We ran r2SCAN on Ge on Cd's site in zinc-blende CdTe in F-43m (charge 0) and found that its mean QTAIM charge q(Te) of 4 atoms 2.9 Å from the centre of the defect is -0.58 e, its mean QTAIM charge q(Cd) of 3 atoms 4.6 Å from the centre of the defect is 0.60 e, its mean QTAIM charge q(Cd) of 8 atoms 4.7 Å from the centre of the defect is 0.60 e, its mean QTAIM charge q(Te) of 3 atoms 5.4 Å from the centre of the defect is -0.60 e and its Bader charge of one Te atom 5.5 Å from the defect center is -0.60 e.